Simulation summary

According to r²SCAN, transport of a substitutional Zn atom with an accompanying vacancy on the Ni sublattice along the Σ3 (111)[1-10] symmetric tilt grain boundary of CsCl-prototype NiAl (remark: not checked against measurements) has an E_seg relative to the same defect in bulk NiAl (negative = bound) of -0.71 eV.